Compound & Space group & Method & Surface energy γ [J/m²] \\
\hline
In7 Lu6 Pd16(111) & Fm$\bar{3}$m, No. 225 & r2SCAN & 1.21 \\